First-principles data

When ordered MgSe0.75Te0.25 (Cm) is calculated with r2SCAN, the Mg-site bond length averaged over the 4 nearest neighbours is 2.634 Å.